Simulation summary

Ni₄YSi [Cmmm]
functional: r2SCAN
cell volume per atom: 13.3 Å^3/atom